Computed values

lanthanum diantimonide (LaSb₂) (Cmce, orthorhombic) by GGA-PBE => net magnetic moment μ 0.0 μ_B/atom